First-principles data

Ca2 N1 P1 Sr1 [Cc] by r²SCAN with spin-orbit coupling -> Rashba coefficient of the conduction edge in r2SCAN 0.01 eV Å, valley splitting of the valence edge in r2SCAN 0.000 meV
Br4 Po1 Zn3 [P1] by r²SCAN with spin-orbit coupling -> Rashba coefficient of the conduction edge in r2SCAN 0.87 eV Å, share of the conduction edge's spins on one axis in r2SCAN 58 %, overall share of the conduction edge's spins on one axis in r2SCAN 58 %, valley splitting of the valence edge in r2SCAN 0.000 meV
Ge1 La1 Na1 Se4 [Ama2] by r²SCAN with spin-orbit coupling -> Rashba coefficient of the conduction edge in r2SCAN 0.03 eV Å, valley splitting of the valence edge in r2SCAN 0.000 meV
Al3 Rb1 Te5 [Cm] by r²SCAN with spin-orbit coupling -> Rashba coefficient of the conduction edge in r2SCAN 0.24 eV Å, share of the conduction edge's spins on one axis in r2SCAN 73 %, overall share of the conduction edge's spins on one axis in r2SCAN 73 %, valley splitting of the valence edge in r2SCAN 0.000 meV